First-principles data

formula; symmetry; system; functional; defect formation energy [eV]
ordered KTe0.5Se1.5; P21/c; point defect Vac_Se^0, Se-rich; r²SCAN+rVV10; 0.88